[HSE06 on r2SCAN geometries] arsenic-doped diamond (Fd-3m, 0.781% of C sites substituted, 1.4×10²¹ cm⁻³), periodic dopants in the neutral charge state, lattice vectors of the r2SCAN-relaxed undoped host, spin-orbit effects omitted (remark: not checked against measurements): shift of the valence band edge on doping (aligned at the host's cores) = -0.005 eV, spectral weight kept by the valence band edge = 99 %, share of the valence band edge on As = 1.1 %, shift of the conduction band edge on doping (aligned at the host's cores) = -0.179 eV, spectral weight kept by the conduction band edge = 96 %, share of the conduction band edge on As = 6.3 %
[TASK on r2SCAN geometries] Hf-doped rutile GeO₂ (P42/mnm) with 4.17% of the Ge sites substituted (1.5×10²¹ cm⁻³), periodic dopants in the neutral charge state, lattice vectors of the r2SCAN-relaxed undoped host, spin-orbit effects omitted (remark: not checked against measurements): shift of the valence band edge on doping (aligned at the host's cores) = -0.017 eV, spectral weight kept by the valence band edge = 99 %, share of the valence band edge on Hf = 0.0 %, shift of the conduction band edge on doping (aligned at the host's cores) = 0.203 eV, spectral weight kept by the conduction band edge = 94 %, share of the conduction band edge on Hf = 0.5 %
[r2SCAN meta-GGA] silicon-doped c-BN (F-43m) (Si on 3.12% of B sites, 2.7×10²¹ Si atoms per cm³), periodic dopants in the neutral charge state, lattice vectors of the r2SCAN-relaxed undoped host, spin-orbit effects omitted (remark: not checked against measurements): shift of the valence band edge on doping (aligned at the host's cores) = -0.106 eV, spectral weight kept by the valence band edge = 99 %, share of the valence band edge on Si = 0.6 %, shift of the conduction band edge on doping (aligned at the host's cores) = -0.288 eV, spectral weight kept by the conduction band edge = 98 %, share of the conduction band edge on Si = 9.1 %
[LAK on r2SCAN geometries] R3m phase of InGaZnO₄ with lutetium impurities occupying 6.25% of the gallium lattice sites (7.7×10²⁰ per cm³), gallium and zinc occupying different crystal layers, neutral dopant superlattice, r2SCAN cell parameters of the undoped host, SOC excluded (remark: not checked against measurements): shift of the valence band edge on doping (aligned at the host's cores) = 0.007 eV, spectral weight kept by the valence band edge = 99 %, share of the valence band edge on Lu = 0.2 %, shift of the conduction band edge on doping (aligned at the host's cores) = 0.067 eV, spectral weight kept by the conduction band edge = 98 %, share of the conduction band edge on Lu = 0.9 %
[TASK on r2SCAN geometries] β-Ga₂O₃:Bi (C2/m) with [Bi] = 3.2×10²¹ cm⁻³ (8.33% of the Ga sites), ordered neutral dopants, site CN = 6 (O neighbors), undoped-host lattice (r2SCAN), w/o SOC (remark: not checked against measurements): shift of the valence band edge on doping (aligned at the host's cores) = -0.040 eV, spectral weight kept by the valence band edge = 79 %, share of the valence band edge on Bi = 0.4 %
[r2SCAN meta-GGA] tin-doped P6₃mc AlN with 1.39% substitution on the aluminum sublattice (6.7×10²⁰ dopant atoms/cm³), periodic dopants in the neutral charge state, lattice vectors of the r2SCAN-relaxed undoped host, spin-orbit effects omitted (remark: not checked against measurements): shift of the valence band edge on doping (aligned at the host's cores) = -0.007 eV, spectral weight kept by the valence band edge = 95 %, share of the valence band edge on Sn = 0.7 %, spin splitting of the valence band edge (minority minus majority) = 0.022 eV
[TASK on r2SCAN geometries] S-doped BAs (F-43m, 6.25% of As sites substituted, 2.3×10²¹ cm⁻³), periodic dopants in the neutral charge state, lattice vectors of the r2SCAN-relaxed undoped host, spin-orbit effects omitted (remark: not checked against measurements): shift of the valence band edge on doping (aligned at the host's cores) = -0.185 eV, spectral weight kept by the valence band edge = 97 %, share of the valence band edge on S = 2.5 %, shift of the conduction band edge on doping (aligned at the host's cores) = -0.195 eV, spectral weight kept by the conduction band edge = 96 %, share of the conduction band edge on S = 7.9 %
[TASK on r2SCAN geometries] Sn-doped BP (F-43m, 3.12% of B sites substituted, 1.3×10²¹ cm⁻³), periodic dopants in the neutral charge state, lattice vectors of the r2SCAN-relaxed undoped host, spin-orbit effects omitted (remark: not checked against measurements): shift of the valence band edge on doping (aligned at the host's cores) = 0.035 eV, spectral weight kept by the valence band edge = 94 %, share of the valence band edge on Sn = 3.3 %, shift of the conduction band edge on doping (aligned at the host's cores) = -0.127 eV, spectral weight kept by the conduction band edge = 94 %, share of the conduction band edge on Sn = 4.8 %
[TASK on r2SCAN geometries] substitutionally Hf-doped MgZnO₂ (Pmc21), Hf_Zn on 3.12% of the Zn sites, 6.6×10²⁰ cm⁻³, ordered-alloy model without spin-orbit coupling, periodic arrangement of neutral dopant atoms, undoped bulk r2SCAN cell dimensions (remark: not checked against measurements): shift of the valence band edge on doping (aligned at the host's cores) = -0.013 eV, spectral weight kept by the valence band edge = 88 %, share of the valence band edge on Hf = 0.0 %
[TASK on r2SCAN+rVV10 geometries] Si_In-substituted γ-InSe (R3m) at an Si fraction of 2% on the In site, 3.4×10²⁰ cm⁻³, bulk, neutral dopants in a periodic supercell, site with 3 Se and 1 In neighbors below the layer midplane (along z), pristine r2SCAN+rVV10 lattice constants, 3m site symmetry, SOC neglected (remark: not checked against measurements; another form is close in energy, and other methods may prefer it): shift of the valence band edge on doping (aligned at the host's cores) = -0.036 eV, spectral weight kept by the valence band edge = 98 %, share of the valence band edge on Si = 0.2 %, shift of the conduction band edge on doping (aligned at the host's cores) = -0.065 eV, spectral weight kept by the conduction band edge = 97 %, share of the conduction band edge on Si = 1.4 %
[HSE06 on r2SCAN geometries] Pb-doped 3C-SiC (F-43m) with 3.12% of the Si sites substituted (1.5×10²¹ cm⁻³), periodic dopants in the neutral charge state, lattice vectors of the r2SCAN-relaxed undoped host, spin-orbit effects omitted (remark: not checked against measurements): shift of the valence band edge on doping (aligned at the host's cores) = 0.055 eV, spectral weight kept by the valence band edge = 86 %, share of the valence band edge on Pb = 4.7 %, shift of the conduction band edge on doping (aligned at the host's cores) = 0.055 eV, spectral weight kept by the conduction band edge = 96 %, share of the conduction band edge on Pb = 3.2 %
[r2SCAN meta-GGA] F-43m AlAs containing 6.8×10²⁰ cm⁻³ of Zn_Al defects (3.12% of Al sites), periodic dopants in the neutral charge state, lattice vectors of the r2SCAN-relaxed undoped host, spin-orbit effects omitted (remark: not checked against measurements): shift of the valence band edge on doping (aligned at the host's cores) = 0.109 eV, spectral weight kept by the valence band edge = 93 %, share of the valence band edge on Zn = 3.2 %, shift of the conduction band edge on doping (aligned at the host's cores) = 0.064 eV, spectral weight kept by the conduction band edge = 99 %, share of the conduction band edge on Zn = 1.2 %
[LAK on r2SCAN geometries] BP (F-43m) with C on 3.12% of the P sites (1.3×10²¹ cm⁻³), periodic array of neutral dopants, at the undoped r2SCAN lattice, no spin-orbit coupling (remark: not checked against measurements): shift of the valence band edge on doping (aligned at the host's cores) = 0.117 eV, spectral weight kept by the valence band edge = 98 %, share of the valence band edge on C = 2.3 %, shift of the conduction band edge on doping (aligned at the host's cores) = 0.107 eV, spectral weight kept by the conduction band edge = 99 %, share of the conduction band edge on C = 0.3 %
[r2SCAN meta-GGA] Zn₂SnO₄ (P₄₁₂₂) with substitutional H_O on 1.56% of O sites, 7.7×10²⁰ /cm³, neutral periodic dopants (3 Zn, 1 Sn neighbours), undoped r2SCAN lattice, 1 site symmetry, no spin-orbit (remark: not checked against measurements): shift of the valence band edge on doping (aligned at the host's cores) = -0.018 eV, spectral weight kept by the valence band edge = 94 %, share of the valence band edge on H = 0.0 %, shift of the conduction band edge on doping (aligned at the host's cores) = 0.113 eV, spectral weight kept by the conduction band edge = 96 %, share of the conduction band edge on H = 1.4 %
[r2SCAN meta-GGA] AlAs (F-43m) with Mg on 3.12% of the Al sites (6.8×10²⁰ cm⁻³), periodic array of neutral dopants, at the undoped r2SCAN lattice, no spin-orbit coupling (remark: not checked against measurements): shift of the valence band edge on doping (aligned at the host's cores) = 0.074 eV, spectral weight kept by the valence band edge = 94 %, share of the valence band edge on Mg = 0.8 %, shift of the conduction band edge on doping (aligned at the host's cores) = 0.050 eV, spectral weight kept by the conduction band edge = 99 %, share of the conduction band edge on Mg = 0.5 %
[TASK on r2SCAN geometries] 4H-SiC (space group P6₃mc) with 1.56% of the C atoms replaced by Cd (7.6×10²⁰ cm⁻³), neutral impurity under periodic boundary conditions, hexagonal-layer site surrounded by 4 Si, site-symmetry group 3m, cell held at the undoped r2SCAN lattice, without spin-orbit coupling (remark: not checked against measurements): shift of the valence band edge on doping (aligned at the host's cores) = -0.103 eV, spectral weight kept by the valence band edge = 87 %, share of the valence band edge on Cd = 0.4 %, spin splitting of the valence band edge (minority minus majority) = 0.020 eV, shift of the conduction band edge on doping (aligned at the host's cores) = 0.052 eV, spectral weight kept by the conduction band edge = 88 %